Simulation summary

compound; space group; case; theory; remark; result
CH4 on Al/Ni-terminated NiAl(110) in the presence of preadsorbed CH3 (8.5 × 10¹⁴ cm⁻²); -; surface cell area 0.94 nm²; r²SCAN+rVV10//rev-vdW-DF2; the same calculation in rev-vdW-DF2 missed its lab check on clean surfaces; "surface binding energy of the adsorbate, Eb (negative if bound) -0.14 eV; change in adsorption energy relative to the clean surface (positive = weaker binding) -0.02 eV"
gas-phase reaction Zr(OiPr)4 → Zr(OH)(OiPr)3 + propene; -; -; ωB97M(2)//PBE0-D3(BJ); "not checked against measurements; a structure keeps a stray imaginary mode"; ΔH(298 K) of reaction 71.8 kJ/mol
Hf(OMe)4 adsorbed on bare TiN(100); -; coverage 0.86 per nm², intact; rev-vdW-DF2; "the same calculation in r2SCAN+rVV10 missed its lab check; counts from the monomer, though the vapour can be largely dimers"; adsorption energy, negative when adsorption is favourable -3.23 eV
MoP (molybdenum phosphide); P-6m2, #187; free-standing 1.2 nm diameter [10-10] nanowire, 44 atoms per unit cell, composition Mo22P22; RPBE on rescaled r²SCAN geometries; functionals differ widely on its moments; density of states at the Fermi level 0.642 states/(eV atom)
gaseous CH2FBr⁻; -; doublet, in loosely held pieces, anion of: bromofluoromethane; ωB97X-D3(BJ); -; "Hirshfeld atomic spin population of fluorine 0.13; Hirshfeld atomic spin population of bromine 0.00"
Ti6/Al(111); -; putative global minimum, unreacted with the surface; r²SCAN+rVV10; "this method missed its lab check; a larger cell may hold a lower, longer shape; rests on an intact structure that is metastable against reacting with the surface; the program warned about an electronic state"; "binding energy per atom relative to isolated adatoms (positive = bound) 0.96 eV; adatom detachment energy (one atom, final state an isolated adatom) 1.20 eV; formation energy per metal atom (reference: bulk metal) 0.96 eV; per-atom atomization energy of the supported cluster, to free atoms and the bare surface 3.91 eV; energy cost of dividing into two surface-bound clusters with 4 and 2 atoms 1.42 eV; energy cost of dividing into two surface-bound clusters with 3 and 3 atoms 0.71 eV"
a-In-Zn-O (cation ratio In:Zn = 1:1); -; "O atom (of a hydroxyl; neighbours Zn at 2.02 Å (which has 4 O), In at 2.21 Å (6 O), Zn at 2.27 Å (5 O); H at 0.990 Å; 0.99 Å from the defect) at interstitial H (charge +1; as a hydroxyl; nearest metals Zn at 2.4 Å, In at 2.5 Å, Zn at 2.6 Å, In at 2.6 Å and In at 2.7 Å)"; LAK with a full core hole on r²SCAN geometries; "such values missed their lab check; a learned potential made the glass"; "O K-edge onset energy relative to that of the same atom in the defect-free cell 1.62 eV; defect-induced shift of the same atom's O K-edge absorption centroid 1.00 eV"
an isolated pair of neutral Sc and Mn atoms; -; lowest electronic state found, relative to the separate atoms; scalar-relativistic LDA; not checked against measurements; "energy relative to the separated atoms at R = 0.5 Å 988.8 eV; energy relative to the separated atoms at R = 0.6 Å 522.5 eV; energy relative to the separated atoms at R = 0.7 Å 278.0 eV; energy relative to the separated atoms at R = 0.8 Å 154.4 eV; energy relative to the separated atoms at R = 0.9 Å 88.47 eV; energy relative to the separated atoms at R = 1 Å 51.08 eV"
clean AlN(10-10) slab; -; "surface Al atom (bonded to 3 N, and to C of the adsorbate; 0.1 Å above the adsorbate-free surface's top heavy atom; one of 2 alike) beside intact adsorbed InMe3, θ = 1.08 nm⁻²"; HSE06 ΔSCF on r²SCAN+rVV10 geometries; "its lab check passed, but had no case like this; partly dissociated, with a bond stretched by over 18%; its calibration, in a metal, may not carry over; at best metastable, as a reacted form is lower"; Al 2p3/2 BE (vs. E_vac of the adsorbate-free surface, one-point calibration to experiment) 77.34 eV
reaction Co(CH3CH(CH2)CH3)(tmeda)Cl* → Co(tmeda)Cl* + CH3CH(CH2)CH3* on Al/Co-terminated CoAl(110); -; tmeda: tetramethylethylenediamine; RPBE//rev-vdW-DF2; "this method puts whole depositions too far uphill; a bond is so stretched that an adsorbate may be little more than its pieces"; reaction energy at infinite separation of the adsorbed species -0.63 eV
aqueous-phase reaction of HF2⁻ with Ge(GeH3)2F-GeH3 (Ge cluster model) that breaks the Ge-Ge bond; -; 3 added explicit waters, c(etchant) = 1 mol/L, along the associative path; r²SCAN-D4/SMD//B3LYP-D4; "this method missed its lab check; no saddle was found, so a constrained structure stands in for it"; relative Gibbs energy of TS1 (Ge-F formation, 25 °C, separated reactants taken as zero) 41.8 kJ/mol
polar orthorhombic HfO2 (space group 29) with cation-site Ba at 3.12% and compensating O vacancies on 1.56% of the O sublattice; -; (001) film, +2% biaxial strain, one Hf31BaO63 SQS; r²SCAN+rVV10; -; "Ba effective coordination number 7.0; average first-shell bond length of Ba 2.610 Å; Hf effective coordination number 6.5; average first-shell bond length of Hf 2.138 Å; O effective coordination number 3.3; average first-shell bond length of O 2.140 Å"
the reaction CH2NH* → CHNH* + H* on Ni/Si-terminated NiSi(010) (axes b < a < c); -; -; RPBE//rev-vdW-DF2; -; "barrier height from the adsorbed reactant to the transition state 1.08 eV; TS energy vs. gas-phase reactant -0.62 eV"
N + Zn system (two neutral atoms in free space); -; pair energy minus the sum of the isolated-atom energies, lowest state found; scalar-relativistic ωB97M-V; not checked against measurements; "energy relative to the separated atoms at R = 1.5 Å 1.954 eV; energy relative to the separated atoms at R = 1.6 Å 1.086 eV; energy relative to the separated atoms at R = 1.8 Å 0.012 eV; energy relative to the separated atoms at R = 2 Å -0.213 eV"
an extra Cu atom in amorphous Ga2O3; -; mean over cells' lowest sites; r2SCAN meta-GGA; "not checked against measurements; a learned potential made the glass"; (+2/+1) double donor level above the valence band 1.76 eV
gaseous Sn(GeH3)Cl3; -; name: trichloro(germyl)tin; ωB97M-V//ωB97X-D3(BJ); -; "proportion of Cl 3p character in the extra electron's orbital in the optimised anion structure 35 %; proportion of Sn 5s character in the extra electron's orbital in the optimised anion structure 26 %; proportion of Sn 5p character in the extra electron's orbital in the optimised anion structure 26 %; proportion of Ge 4p character in the extra electron's orbital in the optimised anion structure 5 %; r_rms of the extra electron's orbital in the relaxed anion 2.3 Å"
Ta; Im-3m; Os on Ta's site at the coherent twin boundary on (112), after sliding sideways from the ideal structure; PBEsol on r²SCAN geometries; not checked against measurements; "segregation energy at the site closest to the fault plane (negative = bound) 0.263 eV; E_seg at the most stable site near the fault, negative for binding 0.102 eV"
HfZrO4; Pc; Zn on Hf's site, an ordered alloy, in its lowest form at each charge; DD-r²SCAN; "a doubtful state; not checked against measurements"; "relaxation volume ΔV_rel of the 0 charge state 4.0 Å3; rate of change of formation energy with (001) in-plane biaxial tensile strain at charge 0 -4 meV/%; dE_f/dε (uniaxial stress ∥ [100], tensile ε > 0, q = 0) 36 meV/%"
Sn(NMe2)4 adsorbed on bare α-quartz SiO2(0001), closed by siloxane bridges; -; molecularly adsorbed at 0.70 per nm²; r²SCAN+rVV10; -; "Q_Bader(adsorbate), net 0.04 e; vacuum-level change caused by the adsorbate -0.30 eV"
gaseous CBr2I2; -; name: dibromodiiodomethane; ωB97X-D3(BJ); -; "Hirshfeld charge of the carbon atom -0.09 e; Hirshfeld partial charge on each bromine atom 0.00 e; Hirshfeld partial charge on each iodine atom 0.04 e"
a-In–Ga–Zn–O with cation ratio In:Ga:Zn = 1:1:2; -; "O atom (bonded to 2 Ga and 2 Zn; 3.91 Å from the defect) at an O vacancy holding one H (charge -1; as H on metal; the missing O was bonded to 2 Ga and 1 Zn; nearest metals In at 1.8 Å, Zn at 2.1 Å, Ga at 2.7 Å, In at 3.0 Å and Ga at 3.1 Å)"; r2SCAN meta-GGA; "not checked against measurements; a learned potential made the glass; it may ionize in a larger cell; metals trap two of the electrons, and in HSE06 such forms are almost never as stable as charge +1; without the cell's charged background, about 0.2 eV higher per unit of positive charge; with the core hole its sign may differ"; "initial-state ΔBE(O 1s) vs. the O mean in the defect-free film 1.28 eV; initial-state O 1s core-level binding energy shift relative to the same atom in the defect-free structure -0.08 eV"
4H-silicon carbide; -; V_C, k-type C site, M = 1 μB (q = +1), M = 0 μB (q = 0), metastable structure at q = 0; HSE06 hybrid DFT; such values missed their lab check; "energy released on relaxing charge state +1 from the equilibrium geometry of charge state 0 to its own 0.71 eV; Huang–Rhys factor in charge state +1, starting from the geometry of charge state 0 16; accepting-mode phonon energy ħΩ for charge state +1, along the +1/0 configuration coordinate 39 meV; energy released on relaxing charge state 0 from the equilibrium geometry of charge state +1 to its own 0.66 eV; Huang–Rhys factor in charge state 0, starting from the geometry of charge state +1 15; accepting-mode phonon energy ħΩ for charge state 0, along the +1/0 configuration coordinate 41 meV"
amorphous HfF4 (a-HfF4); -; top Hf atom (originally bonded to 6 F) carrying 4 HCOO (the surface has 4 F fewer), 1.39 nm² surface cell; r²SCAN+rVV10; one site of one small amorphous model; "Bader charge of the Hf atom 2.87 e; sum of the Bader charges of the ligands -2.67 e; outward displacement of the Hf atom 0.10 Å; minimum Hf-surface bond length 2.10 Å; number of surface atoms still bonded to the Hf atom 3"
gas-phase dissociative electron attachment e⁻ + Pt(MeCp)Me2 → PtMe2 + MeCp⁻; -; -; ωB97M-V//ωB97X-D3(BJ); not checked against measurements; thermochemical threshold at 0 K 0.75 eV
AlN (wurtzite), Mg content 16.7% and Ti content 16.7% of cation sites; -; (0001) film, -2% biaxial strain, one Al32Mg8Ti8N48 SQS, single-domain; r2SCAN meta-GGA; not checked against measurements; "elastic constant C11 357 GPa; elastic constant C12 158 GPa; elastic constant C13 121 GPa; elastic constant C33 319 GPa; elastic constant C44 92 GPa"
ZnInGaO4 (indium gallium zinc oxide); R3m, #160; Zr_Zn; r²SCAN with HSE06 band edges; a further charge may be stable; "highest stable defect charge state 2 e; q_min (lowest stable charge state) 0.00 e"
Ru monomer on Mo(110) with a quarter of the first-layer atoms replaced by Cu; -; -; transition-state theory on PBEsol with r²SCAN+rVV10's prefactor; "not checked against measurements; the added element's arrangement is assumed; the prefactor is assumed, and may be tenfold off"; "exchange frequency per pathway with a surface atom at 25 °C 0.00024 s⁻¹; exchange frequency per pathway with a surface atom at 100 °C 0.36 s⁻¹; exchange frequency per pathway with a surface atom at 250 °C 1600 s⁻¹; exchange frequency per pathway with a surface atom at 400 °C 160000 s⁻¹"
ferroelectric orthorhombic hafnium oxide; -; Cu_Hf; HSE06 hybrid DFT; "less sure for a partly filled d or f shell; the carriers may be the host's own; a charge may not be stable; the host's gap may be too narrow; this method missed its lab check"; "(+4/+3) transition level above the valence band 0.42 eV; (+4/+3) transition level below the conduction band 5.65 eV; (+3/+1) transition level above the valence band 0.85 eV; (+3/+1) transition level below the conduction band 5.22 eV"
gas-phase dissociation W(SiMe3)F5 → W(SiMe3)F4 + F; -; -; r²SCAN-D4//ωB97X-D3(BJ); not checked against measurements; BDE(0 K) 4.58 eV
BP (boron phosphide); F-43m, #216; perfect screw dislocation, Burgers vector 1/2⟨110⟩, line along ⟨110⟩, core structure: shuffle set, in the middle of a six-membered ring, dipole array with cores 16 Å apart; r2SCAN meta-GGA; not checked against measurements; "Ec at r0 = b 1.105 eV/Å; E_core + Eel per unit length of dislocation 2.000 eV/Å; pre-logarithmic factor of the dislocation elastic energy 0.862 eV/Å; volume change per unit length of dislocation 1.4 Å³/Å"
ZnO (zinc oxide); -; O_i, charge +1, spin 1/2, about C1 symmetry, nucleus: Zn with 4 O at 1.91 to 2.07 Å, 2.07 Å from the atom with the most spin, mean of 2 alike; HSE06 hybrid DFT; the isotropic part lacks core polarization; "isotropic hyperfine coupling constant of ⁶⁷Zn -7.11 MHz; b(⁶⁷Zn) (hyperfine convention A∥ = a + 2b) 1.48 MHz"
peroxide O-O bond arising from self-trapping of holes (net charge +2) in amorphous In-Ga-Zn-O with [In]:[Ga]:[Zn] = 2:1:3; -; within a few Å of a VBM O site, initial bond lengths: O–Zn 1.93 Å, O–In 2.04 and 2.07 Å; r2SCAN meta-GGA; "a learned potential made the glass; not checked against measurements, and a related check on crystals missed; one site in one model; the holes would rather be in the valence band"; "(+2/0) transition level below the conduction band 1.25 eV; (+2/0) transition level above the valence band -0.06 eV"